Calculated properties

## Dy2AlS (Cmcm)
r2SCAN meta-GGA results
bulk modulus: 80 GPa